DFT results

K2 P2 Si1 (No. 72) was studied in DFT-PBE, where its enthalpy of formation equals -0.51 eV/atom. Within r2SCAN+U, Fe5 O6 (No. 12) is found to have a magnetisation μ$_{0M}$ of 0.20 T. Within DFT-r2SCAN, Ir1 Os1 Tb6 (No. 11) is found to have a density ρ of 10.35 g/cm³, a ΔE vs. competing phases of -1 meV per atom and a N(E$_F$) of 0.88 per eV per atom. Within rev-vdW-DF2, S3O4Cl4 (P1) is found to have an enthalpy of formation of -0.69 eV/atom.